compound & symmetry & system & theory & remark & surface energy σ [J/m^2] \\
\hline
SrPd$_4$Te$_2$ & P4$_2$/mnm & (221) slab & r2SCAN meta-GGA & - & 0.70 \\
La$_8$YSc$_7$O$_{24}$ & P$\bar{1}$ & (02$\bar{3}$) slab & r2SCAN meta-GGA & - & 1.20 \\
CuInSnS4 & Imma & (011) surface & r2SCAN+rVV10 & may be polar & 0.72 \\
Sr$_{24}$Hf$_5$VO$_{36}$ & P$\bar{1}$ & (110) slab & r2SCAN meta-GGA & - & 0.85 \\
Cu2GaTe3 & Imm2 & (121) surface & r2SCAN+rVV10 & - & 0.57 \\
Zn$_8$PbGe$_3$Si$_4$P$_{16}$ & I$\bar{4}$ & (114) slab & r2SCAN meta-GGA & - & 0.93 \\
rutile-type TaO$_2$ & - & (110) slab & r2SCAN meta-GGA & - & 1.27 \\
Ho$_6$TlGa$_2$ & Immm & (010) slab & r2SCAN meta-GGA & - & 1.31 \\
CaSc2O4 & Fd-3m & (100) surface & r2SCAN+U+rVV10 & - & 1.27 \\
InNbTeO$_5$(TeO$_3$) & Pca2$_1$ & (100) slab & r2SCAN+rVV10 & - & 1.19 \\
Sc$_2$Au$_2$Sn & P4/mbm & (110) slab & r2SCAN meta-GGA & - & 1.25 \\
rhombohedral SnTe & - & (10$\bar{1}$1) slab & r2SCAN meta-GGA & - & 0.28 \\
Zr$_3$TiC$_4$ & Cmmm & (010) slab & r2SCAN meta-GGA & - & 1.69 \\
YTa$_3$N$_6$ & Pmc2$_1$ & (130) slab & r2SCAN meta-GGA & - & 1.15 \\
C$_4$P$_2$F$_{12}$ & P$\bar{1}$ & (100) slab & r2SCAN+rVV10 & - & 0.10 \\
Hf$_4$Re$_3$Al & Pmmm & (010) slab & r2SCAN meta-GGA & - & 2.48 \\
Mg3SeS2 & P-3m1 & (01-12) surface & r2SCAN+rVV10 & - & 0.58 \\
InAsSe & Pnma & (001) slab & r2SCAN+rVV10 & - & 0.19 \\
Mg$_{16}$S$_{15}$I & I$\bar{4}$3m & (321) slab & r2SCAN meta-GGA & perhaps lowered by a distortion & 0.68 \\
ScNb$_4$C$_4$ & I4/m & (310) slab & r2SCAN meta-GGA & - & 1.98 \\
NdPt3 & Pm-3m & (310) surface & DFT-LDA & - & 1.80 \\
Sc$_2$Te$_3$ & Fddd & (010) slab & r2SCAN+rVV10 & - & 0.50 \\
Ca$_7$MnRu$_{16}$O$_{48}$ & P$\bar{3}$1m & (0001) slab & r2SCAN meta-GGA & may be polar & 1.07 \\
MnZr$_{15}$O$_{32}$ & P1 & (02$\bar{1}$) slab & r2SCAN meta-GGA & - & 1.33 \\
Ta$_{18}$AlGe$_{11}$ & C2 & (20$\bar{1}$) slab & r2SCAN meta-GGA & - & 1.76 \\
SrCu$_2$O$_2$ & I4$_1$/amd & (100) slab & r2SCAN+rVV10 & may be polar & 1.12 \\
Ti3MoIr2 & P-3m1 & (10-14) surface & r2SCAN meta-GGA & - & 3.01 \\
Nd3Ag4Sn4 & Immm & (114) surface & r2SCAN meta-GGA & - & 1.01 \\
Nb$_3$W & Fm$\bar{3}$m & (110) slab & r2SCAN meta-GGA & - & 2.50 \\
Na$_2$Pb$_3$Br$_8$ & R$\bar{3}$m & (01$\bar{1}$2) slab & r2SCAN+rVV10 & - & 0.24 \\
ZnGeBiAs & R3m & (11-23) surface & r2SCAN+rVV10 & perhaps lowered by a distortion & 0.32 \\
Zr$_6$ON$_2$ & Pnnm & (213) slab & r2SCAN meta-GGA & - & 2.05 \\